## rhombohedral Mg3Hf2 (R-3m)
MS0 results
remark: doubtful: it includes the strain energy of another functional's geometry
formation energy: 0.0 eV per atom